First-principles data

Crystal & Space group & Functional & Plasma frequency ω_p [eV] & Fermi velocity v_F (rms) [×10⁵ m/s] & Resistivity–mean free path product (ρλ) [×10⁻¹⁶ Ω m²] & Minimum unscreened plasma frequency [eV] & Largest intraband plasma frequency [eV] & Electrical resistivity times electron mean free path (ρ·λ) for transport along the best axis [×10⁻¹⁶ Ω m²] \\
\hline
Tl3RhPa2Se6 & C2/m & r2SCAN+rVV10 & 1.57 & 2.56 & 55.2 & 1.04 & 2.16 & 29.9 \\